Formula & Case & Theory & Remark & Result \\
\hline
amorphous SiO2 with 4.1 OH per nm² & dicarbonyl(cyclopentadienyl)cobalt adsorbed on a full inhibitor layer of bis(dimethylamino)dimethylsilane (bound by SiMe2(NMe2)2 + H* → SiC4H12N* + C2H7N; 2.1 per nm²), less one molecule per cell,, 1.45 nm² cell & transition-state theory on rev-vdW-DF2//r²SCAN+rVV10 & not checked against measurements; one patch of a glass that a learned potential made; the reference layer relaxed to a lower form; the slab has a lower form; with estimated vibrations & Arrhenius activation energy of molecular desorption (250 °C) 0.48 eV; log10 of the rate constant of molecular desorption in s⁻¹ (150 °C) 11.4; log10 of the rate constant of molecular desorption in s⁻¹ (250 °C) 12.5 \\
a-HfO$_{2}$ with 6.7 F/nm² & tricarbonyl(trimethylenemethane)ruthenium adsorbed, 1.19 nm² cell & transition-state theory on HSE06-D3(BJ)//r²SCAN+rVV10 & not checked against measurements; one patch of a glass that a learned potential made; the slab has a lower form & Arrhenius activation energy of molecular desorption (250 °C) 1.03 eV; log10 of the rate constant of molecular desorption in s⁻¹ (150 °C) 5.4; log10 of the rate constant of molecular desorption in s⁻¹ (250 °C) 7.8; log10 of the rate constant of molecular desorption in s⁻¹ (350 °C) 9.3; log10 of the rate constant of molecular desorption in s⁻¹ (450 °C) 10.5 \\